r2SCAN gives the AlGaN₂(101̄0)/ZrZn interface an interface energy of -0.45 J/m².
HSE06+SOC predicts that the Cd₀.₇₅Mg₀.₂₅Se₀.₆₈₇₅Te₀.₃₁₂₅/GaSb heterojunction, (110) orientation, at the in-plane lattice constant of GaSb (remark: this method failed a lab check: barrier for electrons) has an electron barrier from the first layer into the second of 0.295 eV.
r2SCAN gives crystalline AgPd on amorphous Al2O3 (remark: a learned potential made the glass) a work function of the parted electrode of 4.839 eV and a unrelaxed work of separation of 0.638 J/m².
r2SCAN gives Cr dissolved in Ag at 500 K a free energy of segregation to grain boundaries of -0.019 eV, a segregation energy at the deepest site of -0.010 eV and a volume added per dissolved atom of -0.605 Å³.
r2SCAN with HSE06 band edges gives the In₂AsP(110)/GdSi interface (remark: this method failed a lab check: a barrier's change between two contacts on one III–V crystal; this method failed a lab check: a barrier's change between two nitrides or other such compounds on Si or Ge; 4f levels left out) an electron barrier of -0.24 eV and a hole barrier of 0.99 eV.
r2SCAN+rVV10 gives Ag₂BaGeS₄(001) grown on BaSe(100) a work of separation of 0.54 J/m², a shortest distance across of 2.72 Å and an interface dipole of 1.00 eV.
r2SCAN with HSE06 band edges predicts that Sc5Si3 on Si(111), with segregated Sr (remark: this method failed its lab check) has an electron barrier of 0.16 eV and a hole barrier of 0.95 eV.
r2SCAN+rVV10 predicts that Ca(001)/AlN(101̄0) (wurtzite structure) (remark: this method failed its lab check) has a work of separation of 1.70 J/m², a work of adhesion (at most twice the metal's surface energy) of 1.10 J/m² and a contact angle of 0 degrees.